compound; space group; method; result
CaMgS2; R-3m, #166; r²SCAN with spin-orbit coupling; "split-off energy of the valence edge in r2SCAN 0.090 eV; spin splitting at the valence edge in r2SCAN 0.000 meV; linear coefficient of the valence edge's spin splitting in r2SCAN 0.00 eV Å; share of Rashba's pattern in the valence edge's spins in r2SCAN 0.00 %; spin splitting at the conduction edge in r2SCAN 0.000 meV"
Zn4GaAlAs2Se4; C2, #5; r²SCAN with spin-orbit coupling; "split-off energy of the valence edge in r2SCAN 0.334 eV; spin splitting at the valence edge in r2SCAN 0.000 meV; linear coefficient of the valence edge's spin splitting in r2SCAN 0.07 eV Å; share of Rashba's pattern in the valence edge's spins in r2SCAN 48 %; share of the valence edge's spins on one axis in r2SCAN 100 %"